First-principles data

One Ne atom in SiO$_2$ glass was studied in r2SCAN on r2SCAN+rVV10 geometries (remark: not checked against measurements; a learned potential made the glass), where its median permeation barrier over 5 cells (highest point on the lowest-barrier path through the glass, relative to the free gas) equals 0.36 eV and its activation energy for diffusion, from the most stable site to the top of the easiest path through the glass (median of 5 cells) equals 0.43 eV.